First-principles data

Hf3ZrO8 (P1)
functional: r2SCAN, of the electrons alone, at long wavelengths
linear birefringence: 0.087
optical index n: 2.150